PBEsol on HSE06 geometries predicts that the arsenic–arsenic complex (As(Si)–As(Si)) in alpha-quartz SiO2 (No. 154) (charge +1, spin 1/2, about C1 symmetry, nucleus: Si with 4 O at 1.61 to 1.64 Å, 3.19 Å from the atom with the most spin) (remark: this charge is never the stable one) has a net spin on the atom (in its Voronoi cell) of 0.009 electrons.

PBEsol on HSE06 geometries predicts that a rhodium interstitial (Rh(i)) in diamond cubic Si (No. 227) (charge 0, spin 1/2, about C2v symmetry, nucleus: Si with 4 Si at 2.35 to 2.36 Å, 4.44 Å from the atom with the most spin, mean of 4 alike) (remark: not a gapped ground state in this method; sensitive to the k-mesh) has a net spin on the atom (in its Voronoi cell) of 0.012 electrons.

r²SCAN on HSE06 geometries predicts that the vacancy–hydrogen complex (Vac(Si)–H(i)) in 4H-SiC (No. 186) (4H polytype, charge -2, spin 1/2, on the quasi-cubic site of Si, about C1 symmetry, nucleus: C with 4 Si at 1.88 to 1.90 Å, 2.91 Å from the atom with the most spin) has a net spin on the atom (in its Voronoi cell) of 0.040 electrons.

r²SCAN on HSE06 geometries gives a titanium dopant on a silicon site (Ti(Si)) in β-Si3N4 (No. 176) (charge -2, spin 1, about Cs symmetry, nucleus: Ti with 5 N at 1.96 to 2.67 Å, part of the defect and with the most spin) a net spin on the atom (in its Voronoi cell) of 1.399 electrons.

DD-PBE0 on HSE06 geometries gives a hafnium vacancy defect (Vac(Hf)) in monoclinic HfO2 (charge -3, spin 1/2, about C1 symmetry, nucleus: Hf with 7 O at 1.91 to 2.30 Å, 2.09 Å from the atom with the most spin) (remark: this charge is never the stable one) a net spin on the atom (in its Voronoi cell) of -0.011 electrons.

PBEsol on HSE06 geometries gives a gallium vacancy defect (Vac(Ga)) in cubic GaAs (charge -1, spin 1, about C3v symmetry, nucleus: Ga with 4 As at 2.46 to 2.48 Å, 2.46 Å from the atom with the most spin, mean of 6 alike) (remark: probably depends on the cell's size) a net spin on the atom (in its Voronoi cell) of 0.023 electrons.

PBEsol on HSE06 geometries gives a silicon vacancy defect (Vac(Si)) in zinc-blende SiGe (an ordered alloy, charge -3, spin 1/2, about C2v symmetry, nucleus: Ge with 3 Si at 2.43 to 2.47 Å, with the most spin, mean of 2 alike) a net spin on the atom (in its Voronoi cell) of 0.135 electrons.